Simulation summary

| Crystal | Space group | Theory | Result |
|---|---|---|---|
| hexagonal Hf3Zr3IrSb2 (hafnium zirconium iridium antimonide) | P-62m | r2SCAN | interband contribution to ε2 at 3 eV 11; interband contribution to ε2 at 5 eV 11 |
| Li6PaO6 | R-3m | r2SCAN | interband contribution to ε2 at 0.5 eV 7.5; interband contribution to ε2 at 0.75 eV 1.5; interband contribution to ε2 at 1 eV 2.2; interband contribution to ε2 at 1.25 eV 1.4; interband contribution to ε2 at 1.5 eV 2.1; interband contribution to ε2 at 2 eV 1.3 |
| orthorhombic intermetallic BaPt5Au7 | Imm2 | r2SCAN | interband contribution to ε2 at 0.5 eV 92; interband contribution to ε2 at 0.75 eV 48; interband contribution to ε2 at 1 eV 36; interband contribution to ε2 at 1.25 eV 29; interband contribution to ε2 at 1.5 eV 22; interband contribution to ε2 at 2 eV 16 |
| rhombohedral intermetallic Ca2NiGa | R3m | r2SCAN+rVV10 | interband contribution to ε2 at 3 eV 3.9; interband contribution to ε2 at 5 eV 2.7 |
| Sr2BiAs2 | P4/mbm | r2SCAN+rVV10 | interband contribution to ε2 at 0.5 eV 14; interband contribution to ε2 at 0.75 eV 21; interband contribution to ε2 at 1 eV 25; interband contribution to ε2 at 1.25 eV 40; interband contribution to ε2 at 1.5 eV 26; interband contribution to ε2 at 2 eV 13 |
| tetragonal intermetallic Mg6NiRh2 | P4_2/mnm | r2SCAN | interband contribution to ε2 at 0.5 eV 80; interband contribution to ε2 at 0.75 eV 45; interband contribution to ε2 at 1 eV 25; interband contribution to ε2 at 1.25 eV 17; interband contribution to ε2 at 1.5 eV 15; interband contribution to ε2 at 2 eV 12 |
| tetragonal copper(I) gallium oxide | I-42d | r2SCAN | interband contribution to ε2 at 3 eV 1.0; interband contribution to ε2 at 5 eV 2.6 |
| Zn5Al2 | P4/mbm | r2SCAN | interband contribution to ε2 at 0.5 eV 154; interband contribution to ε2 at 0.75 eV 89; interband contribution to ε2 at 1 eV 66; interband contribution to ε2 at 1.25 eV 52; interband contribution to ε2 at 1.5 eV 52; interband contribution to ε2 at 2 eV 24 |
| cubic mercury(II) selenide | Pm-3n | r2SCAN+rVV10 | interband contribution to ε2 at 3 eV 4.2; interband contribution to ε2 at 5 eV 2.8 |
| rhombohedral AgIn4SbSe8 | R3m | r2SCAN+rVV10 | interband contribution to ε2 at 0.5 eV 0.23; interband contribution to ε2 at 0.75 eV 0.89; interband contribution to ε2 at 1 eV 0.80; interband contribution to ε2 at 1.25 eV 0.94; interband contribution to ε2 at 1.5 eV 1.8; interband contribution to ε2 at 2 eV 4.4 |
| orthorhombic Sr2Pt3Ge5 (strontium platinum germanide) | Ibam | r2SCAN | interband contribution to ε2 at 0.5 eV 63; interband contribution to ε2 at 0.75 eV 46; interband contribution to ε2 at 1 eV 38; interband contribution to ε2 at 1.25 eV 30; interband contribution to ε2 at 1.5 eV 22; interband contribution to ε2 at 2 eV 16 |
| monoclinic intermetallic YMg9Ag3 | C2/m | r2SCAN | interband contribution to ε2 at 0.5 eV 119; interband contribution to ε2 at 0.75 eV 59; interband contribution to ε2 at 1 eV 35; interband contribution to ε2 at 1.25 eV 21; interband contribution to ε2 at 1.5 eV 16; interband contribution to ε2 at 2 eV 17 |
| monoclinic Sc6GeSb2Se3 | C2/m | r2SCAN | interband contribution to ε2 at 0.5 eV 6.4; interband contribution to ε2 at 0.75 eV 3.8; interband contribution to ε2 at 1 eV 6.2; interband contribution to ε2 at 1.25 eV 7.8; interband contribution to ε2 at 1.5 eV 9.8; interband contribution to ε2 at 2 eV 11 |
| Pd14AgBi | P4/mmm | r2SCAN | interband contribution to ε2 at 3 eV 10; interband contribution to ε2 at 5 eV 5.5 |
| orthorhombic Sr3Zn4Ge4 (strontium zinc germanide) | Immm | r2SCAN | interband contribution to ε2 at 0.5 eV 13; interband contribution to ε2 at 0.75 eV 12; interband contribution to ε2 at 1 eV 12; interband contribution to ε2 at 1.25 eV 12; interband contribution to ε2 at 1.5 eV 11; interband contribution to ε2 at 2 eV 16 |
| ZrTiAsP | P63mc | r2SCAN | interband contribution to ε2 at 0.5 eV 50; interband contribution to ε2 at 0.75 eV 42; interband contribution to ε2 at 1 eV 34; interband contribution to ε2 at 1.25 eV 27; interband contribution to ε2 at 1.5 eV 22; interband contribution to ε2 at 2 eV 19 |
| orthorhombic intermetallic Sc6MgPd5 | Immm | r2SCAN | interband contribution to ε2 at 3 eV 6.6; interband contribution to ε2 at 5 eV 12 |
| tetragonal EuGdH4 (europium gadolinium hydride) | P4/mmm | r2SCAN | interband contribution to ε2 at 0.5 eV 9.4; interband contribution to ε2 at 0.75 eV 24; interband contribution to ε2 at 1 eV 7.1; interband contribution to ε2 at 1.25 eV 2.8; interband contribution to ε2 at 1.5 eV 2.5; interband contribution to ε2 at 2 eV 2.8 |
| monoclinic intermetallic La2PtCu2 | C2/m | r2SCAN | interband contribution to ε2 at 3 eV 12; interband contribution to ε2 at 5 eV 6.3 |
| tetragonal intermetallic LaMg2PtIn | I4mm | r2SCAN | interband contribution to ε2 at 0.5 eV 67; interband contribution to ε2 at 0.75 eV 33; interband contribution to ε2 at 1 eV 29; interband contribution to ε2 at 1.25 eV 30; interband contribution to ε2 at 1.5 eV 24; interband contribution to ε2 at 2 eV 14 |
| tetragonal intermetallic Hf4AuZn | P4/mmm | r2SCAN | interband contribution to ε2 at 3 eV 19; interband contribution to ε2 at 5 eV 7.4 |
| Zr2MnFe | Fm-3m | r2SCAN | interband contribution to ε2 at 0.5 eV 37; interband contribution to ε2 at 0.75 eV 40; interband contribution to ε2 at 1 eV 19; interband contribution to ε2 at 1.25 eV 15; interband contribution to ε2 at 1.5 eV 14; interband contribution to ε2 at 2 eV 13 |
| orthorhombic LaAgAl2Si (lanthanum silver aluminum silicide) | Imm2 | r2SCAN | interband contribution to ε2 at 3 eV 18; interband contribution to ε2 at 5 eV 8.0 |
| ThOs2Si2 | I4/mmm | r2SCAN | interband contribution to ε2 at 3 eV 11; interband contribution to ε2 at 5 eV 11 |